Simulation summary

Al2CO [No. 46] / DFT-PBE / calculated gap between filled and empty levels: 0.000 eV
(10-10) ordered Mg0.5Zn0.5Se surface [No. 166], t_film = 5.5 Å / HSEsol / calculated band gap: 1.86 eV
(001) diamond-cubic Ge surface, 4.3 Å thick hydrogen-passivated film / RPBE (remark: doubtful: it includes the strain energy of another functional's geometry) / surface energy relative to the bulk and H2 molecules: 0.666 J/m²
CsFeS2 [Imm2], neutral Fe vacancy, 32-atom cell / DFT-r2SCAN / net spin moment of the cell: 2 μB / largest spin moment on one atom: 3.271 μB
SnTaSe4 [No. 10], isolated sheet, layer number N = 1 / DFT (LDA) / density of states within about 0.2 eV of the Fermi level: 0.451 states/eV per atom
As2S3 [No. 2], isolated sheet, 2-layer-thick film / PET-OMAD-S+D3(BJ) (machine-learned potential) / cleavage energy: 0.56 J/m²
SnHfO4 [No. 216] / HSE06@PBE / calculated widest gap near the Fermi level: 5.485 eV / calculated gap between filled and empty levels: 5.485 eV
(110) AlCrMo surface [No. 107], t_film = 8.8 Å / DFT-r2SCAN (remark: doubtful) / work function: 4.89 eV
ordered GeS0.5Se0.5 [No. 11] / DFT (LDA) / hole mass (harmonic mean over directions): 0.409 m_e / shear modulus (Hill average): 28.10 GPa / Young's modulus (Hill average): 69.20 GPa / Poisson's ratio (Hill average): 0.231
(110) SiO2 surface [No. 82], t_film = 12.5 Å / PBE+D3 (remark: doubtful: it includes the strain energy of another functional's geometry) / surface energy: 1.71 J/m² [experiment: SiO2 (phase not stated): mean surface energy = 0.3 J/m²]
erlichmanite (OsS2) / PW91 (remark: doubtful: it includes the strain energy of another functional's geometry) / formation energy: -0.38 eV per atom [experiment: formation enthalpy = -34.9 kcal/mol (298 K)]
GaSe, neutral Se-on-Ga antisite (Se_Ga) in a sheet, Ga-rich environment, 36 atoms per supercell / MACE-MPA-0+D3(BJ) (machine-learned potential) / formation energy: 3.69 eV
(110) AlMn surface [No. 123], t_film = 3.9 Å / DFT-PBEsol / surface energy: 2.16 J/m²
Ag3CuLi4S4 [No. 121] / DFT-HSE06 (remark: doubtful: it includes the strain energy of another functional's geometry) / energy of mixing from LiCuS and LiAgS in the P42/mmc structure: 4.076 meV/atom
HfC [No. 71] / DFT-r2SCAN / density of states within about 0.4 eV of the Fermi level: 0.124 states/eV per atom
Fe2RhCo [Cmcm], (001) surface, 4.1 Å film / MACE-MPA-0 (machine-learned potential) / surface energy: 1.98 J/m²
InGaAsSb [No. 156] / PET-OMat-S+D3(BJ) (machine-learned potential) / volume: 28.7 Å³ per atom
ScInGa2N4 [Pm] / PET-OMat-S (machine-learned potential) / bulk modulus: 141 GPa
LiCl [P63mc], (11-20) surface, 11.8 Å film / WC / calculated band gap: 5.82 eV [experiment: bulk LiCl (rock salt, Fm-3m): band gap = 9.4 eV (mostly low-temperature values)]
GaIn3Se3S [No. 156], neutral In-on-Se antisite (In_Se) (site 3 of 3), supercell size: 32 atoms, reference: pure elements / PET-OMat-S+D3(BJ) (machine-learned potential) / formation energy: 2.54 eV
NbSe2 [P63/mmc], sheet, 4 layers / PBE+D3(BJ) / density of states within about 0.2 eV of the Fermi level: 0.869 states/eV per atom
ordered Sn0.2Si0.3Ge0.5 [No. 8], neutral Ge-on-Si antisite (Ge_Si) (site 1 of 2), supercell size: 30 atoms / DFT-r2SCAN / mean outward shift of the defect site's first shell of neighbours: 0.045 Å / largest shift of a host atom: 0.046 Å
(0001) ordered W0.8Mo0.2 surface [No. 166], t_film = 13.7 Å / DFT-PBEsol / density of states within about 0.2 eV of the Fermi level: 0.564 states/eV per atom
MnCaSi [No. 129] / DFT-PBE (remark: doubtful: it includes the strain energy of another functional's geometry) / formation energy: -0.37 eV per atom